DFT results

Calculations on AgBe4VO7 [P63mc] with DFT-HSE06 yield a calculated bandgap of 2.22 eV. Calculations on orthorhombic ordered Mg0.5Zn0.5O [Pbam] with DFT-HSE06 yield a calculated bandgap of 3.74 eV. In experiments on Mg0.5Zn0.5O (alloy), the band gap is 4.5 eV (film). With DFT-HSE06, we obtain for orthorhombic Al7Zn2Na2P9 [Imm2] a calculated bandgap of 1.70 eV. With r2SCAN+rVV10, we obtain for CaMgMo6S8 [P1] a calculated bandgap of 1.28 eV. Calculations on tetragonal Cd11Si4O18F2 [P4mm] with DFT-HSE06 yield a calculated bandgap of 2.57 eV. Calculations on rhombohedral Bi12La13Ba3 [R3] with r2SCAN+rVV10 yield a calculated bandgap of 0.00 eV. With DFT-r2SCAN, we obtain for KAg(CN)2 [P-31c] a calculated bandgap of 3.17 eV. With r2SCAN+rVV10, we obtain for Cs2Ta2Te3S3 [P2221] a calculated bandgap of 0.00 eV. With DFT-HSE06, we obtain for InSiO2(AsO4) [C2] a calculated bandgap of 4.83 eV. Calculations on hexagonal Ti4ZnN3 [P63/mmc] with DFT-HSE06 yield a calculated bandgap of 0.00 eV. Calculations on titanium dioxide(B) with DFT-r2SCAN yield a calculated bandgap of 3.20 eV. Experimentally, it has a band gap of 3.0 eV (TiO2 (B), n-type). With DD-RSH-CAM with spin-orbit coupling, we obtain for hexagonal Pb3LiSiSe4Br3 [P63] a calculated bandgap of 2.99 eV.